First-principles data

We ran LDA on NiAs-type zirconium monotelluride (remark: doubtful: it includes the strain energy of another functional's geometry) and found that its structural energy difference relative to the I41md form is 41.18 meV/atom. We ran r²SCAN+rVV10 on HfO4Pt in Cmmm (started as Cmmm) (remark: doubtful: it includes the strain energy of another functional's geometry) and found that its structural energy difference relative to the I41md form is -19.01 meV/atom.